First-principles data

crystal, case, theory, remark, result
β-Si3N4(0001) surface with 6.0 NH2/nm² and 6.0 NH/nm², "reaction N-Ta(NtBu)(NEt2)2* + NH3 + NH3 → N-Ta(NtBu)(NH2)(NEt2)* + HNEt2 + NH3 (co-reactant's ligand exchange; following N-H* + Ta(NtBu)(NEt2)3 → N-Ta(NtBu)(NEt2)2* + HNEt2; the grafted Ta is bonded to one NH of the surface), A_cell = 1.50 nm²", HSE06-D3(BJ)//r²SCAN+rVV10, not checked against measurements, "joint adsorption energy of both molecules before reaction, negative if bound -0.82 eV; reaction energy with reactants and products at infinite separation 0.20 eV; ΔE_rxn (separated reactants → separated products, best site found) 0.13 eV; net energy change for adsorption plus surface reaction, starting from separated reactants and excluding product desorption -0.16 eV; E_des, both gas-phase products 0.35 eV"
SiO2(101) surface in the α-cristobalite phase with a silanol number of 4.9 OH/nm² (single silanols), "etch step (*CH2)SiF(CH3)2 + HF(g) + NH3(g) → *CH3 + NH3(g) + SiF2(CH3)2(g) (HF breaking the last Si-C back bond, with NH3 as the proton's relay), A_cell = 1.63 nm²", HSE06-D3(BJ)//r²SCAN+rVV10, not checked against measurements; a proton is already shared or passed in the adsorbed state, pre-reaction coadsorption energy of the two molecules (negative values indicate binding) -1.51 eV